r2SCAN on r2SCAN+rVV10 geometries gives an O atom (bonded to C, and to Zr of the surface; accepting an H bond from O) of intact adsorbed CF3COOH on hydroxyl-covered monoclinic ZrO₂(1̄11) with a bridging OH density of 4.5 × 10¹⁴ cm⁻² (surface concentration Γ = 0.75 nm⁻²) (remark: at best metastable, as a reacted form is lower; a bond of the surface opens) a ground-state Bader charge of O of -1.25 e, a net Bader charge of the core-ionized oxygen atom, core-hole charge included of -0.72 e and a core-hole-induced increase in the adsorbate's Bader electron count (overestimates CT) of 0.33. r2SCAN predicts that La on Hf's site next to interstitial F in monoclinic HfO2 [P21/c] (charge -2) has an O Bader charge (one atom, 2.0 Å from the defect center) of -1.28 e, an O Bader charge (one atom, 2.1 Å from the defect center) of -1.27 e, a partial charge q from Bader analysis of one O atom 2.7 Å away from the defect center, the lower in signed value of 2 types there of -1.35 e, an O QTAIM charge (single atom, 2.7 Å from the defect centre, higher-valued of 2 site types there) of -1.29 e, a Hf Bader charge (one atom, 2.8 Å from the defect center) of 2.65 e and an average Bader charge of 2 O atoms 2.9 Å from the defect center of -1.29 e.